DFT results

PdPtCuZn (F-43m)
functional: r2SCAN
elastic shear modulus: 63.5 GPa
modulus of elasticity in tension: 171 GPa
Poisson's ratio (μ): 0.35
volumetric mass density: 13.1 g/cm3
bulk modulus (K): 189 GPa
universal anisotropy factor AU: 2.0

Ni₄RhGa₅ (P4/mmm)
functional: r2SCAN
elastic shear modulus: 56.2 GPa
modulus of elasticity in tension: 153 GPa
Poisson's ratio (μ): 0.36
volumetric mass density: 9.30 g/cm3
bulk modulus (K): 184 GPa
universal anisotropy factor AU: 2.6

ZnSc₆S₄ (Cmcm)
functional: r2SCAN
elastic shear modulus: 53.0 GPa
modulus of elasticity in tension: 134 GPa
Poisson's ratio (μ): 0.26
volumetric mass density: 3.71 g/cm3
bulk modulus (K): 93.7 GPa
universal anisotropy factor AU: 0.46

V2Al3 (C2/m)
functional: r2SCAN
elastic shear modulus: 95.9 GPa
modulus of elasticity in tension: 234 GPa
Poisson's ratio (μ): 0.22
volumetric mass density: 4.24 g/cm3
bulk modulus (K): 140 GPa
universal anisotropy factor AU: 1.3

ZrTi₂Pt₉ (P4/mmm)
functional: r2SCAN
elastic shear modulus: 117 GPa
modulus of elasticity in tension: 303 GPa
Poisson's ratio (μ): 0.30
volumetric mass density: 17.4 g/cm3
bulk modulus (K): 253 GPa
universal anisotropy factor AU: 0.25

CaAg₂SnF₈ (P2/m)
functional: r2SCAN
elastic shear modulus: 15.9 GPa
modulus of elasticity in tension: 41.4 GPa
Poisson's ratio (μ): 0.30
volumetric mass density: 5.05 g/cm3
bulk modulus (K): 19.8 GPa
universal anisotropy factor AU: 4.8

Zr₃InC (Cmcm)
functional: r2SCAN
elastic shear modulus: 83.9 GPa
modulus of elasticity in tension: 207 GPa
Poisson's ratio (μ): 0.23
volumetric mass density: 6.94 g/cm3
bulk modulus (K): 127 GPa
universal anisotropy factor AU: 0.17

C₆H₁₂MnN₈O₄ (P-1)
functional: r²SCAN+rVV10
elastic shear modulus: 8.0 GPa
modulus of elasticity in tension: 21.1 GPa
Poisson's ratio (μ): 0.32
volumetric mass density: 1.77 g/cm3
bulk modulus (K): 19.5 GPa
universal anisotropy factor AU: 2.2

Sc₈IrGa₂ (C2/m)
functional: r2SCAN
elastic shear modulus: 35.6 GPa
modulus of elasticity in tension: 92.6 GPa
Poisson's ratio (μ): 0.30
volumetric mass density: 4.95 g/cm3
bulk modulus (K): 76.8 GPa
universal anisotropy factor AU: 0.68

VMnFeAl (F-43m)
functional: r2SCAN
elastic shear modulus: 55.3 GPa
modulus of elasticity in tension: 143 GPa
Poisson's ratio (μ): 0.29
volumetric mass density: 5.88 g/cm3
bulk modulus (K): 115 GPa
universal anisotropy factor AU: 4.7

LaRuGe3 (I4mm)
functional: r2SCAN
elastic shear modulus: 52.5 GPa
modulus of elasticity in tension: 135 GPa
Poisson's ratio (μ): 0.29
volumetric mass density: 7.63 g/cm3
bulk modulus (K): 105 GPa
universal anisotropy factor AU: 0.06

Ta₂WSi₂ (P4/mbm)
functional: r2SCAN
elastic shear modulus: 137 GPa
modulus of elasticity in tension: 346 GPa
Poisson's ratio (μ): 0.26
volumetric mass density: 13.2 g/cm3
bulk modulus (K): 239 GPa
universal anisotropy factor AU: 0.28